{"compound": "Sc2S3 (scandium(III) sulfide)", "space_group": "#71", "method": "PBEsol", "bulk modulus [GPa]": 62}
{"compound": "In2Ga2PSbN2", "space_group": "Pm", "method": "PET-OMat-S (machine-learned potential)", "bulk modulus [GPa]": 75}
{"compound": "Zr3S2Se2Te2", "space_group": "#156", "method": "rVV10", "bulk modulus [GPa]": 33}
{"compound": "Ba2Mg2Sb2O", "space_group": "#194", "method": "PBEsol", "bulk modulus [GPa]": 44}
{"compound": "RuPtGeSi", "space_group": "#26", "method": "MACE-MPA-0 (machine-learned potential)", "bulk modulus [GPa]": 162}
{"compound": "defect chalcopyrite zinc indium telluride", "method": "PET-OMAD-S (machine-learned potential)", "bulk modulus [GPa]": 30}
{"compound": "cesium zinc phosphide (CsZnP)", "space_group": "#194", "method": "PET-OMat-S (machine-learned potential)", "bulk modulus [GPa]": 32}
{"compound": "magnesium cobalt boride (MgCo2B2)", "space_group": "#139", "method": "MACE-MPA-0 (machine-learned potential)", "bulk modulus [GPa]": 166}
{"compound": "As3PSe6", "space_group": "Pm", "method": "rVV10", "bulk modulus [GPa]": 31}
{"compound": "Zn2HfO4", "space_group": "Imma", "method": "HISS", "bulk modulus [GPa]": 170}
{"compound": "IrCu2Al3", "space_group": "P-3m1", "method": "PBEsol", "bulk modulus [GPa]": 167}
{"compound": "YTeF", "space_group": "#63", "method": "PET-MAD-S 1.6 (machine-learned potential)", "bulk modulus [GPa]": 48}
{"compound": "lithium scandium bismuth oxide (LiSc2BiO6)", "space_group": "#146", "method": "PBEsol", "bulk modulus [GPa]": 112}
{"compound": "In2TeS4", "space_group": "#12", "method": "PET-MAD-S 1.6+D3(BJ) (machine-learned potential)", "bulk modulus [GPa]": 22}
{"compound": "lithium copper silicide (LiCu2Si)", "space_group": "#225", "system": "at 10 gigapascals", "method": "PET-OMAD-S (machine-learned potential)", "bulk modulus [GPa]": 153}
{"compound": "ZrFe4Au", "space_group": "F-43m", "method": "EAM (force field)", "bulk modulus [GPa]": 208}
{"compound": "NbRu5", "space_group": "Cmmm", "method": "PBEsol", "bulk modulus [GPa]": 303}
{"compound": "intermetallic TiPtCu", "space_group": "#187", "method": "PET-OMAD-S (machine-learned potential)", "bulk modulus [GPa]": 186}
{"compound": "Cs3RbAu2P2", "space_group": "Pm", "method": "PET-MAD-S 1.6 (machine-learned potential)", "bulk modulus [GPa]": 19}
{"compound": "hafnium scandium titanium arsenide (Hf3ScTi4As4)", "space_group": "#107", "method": "PBEsol", "bulk modulus [GPa]": 146}
{"compound": "GaIn3As2PSb", "space_group": "#8", "method": "PBEsol", "bulk modulus [GPa]": 56}
{"compound": "W4Si3Ge5", "space_group": "#44", "method": "PET-OMAD-S (machine-learned potential)", "bulk modulus [GPa]": 196}
{"compound": "strontium silver phosphide (SrAgP)", "space_group": "#187", "method": "PET-OMAD-S (machine-learned potential)", "bulk modulus [GPa]": 59}
{"compound": "ZrGe5N8", "space_group": "#166", "method": "PBEsol", "bulk modulus [GPa]": 210}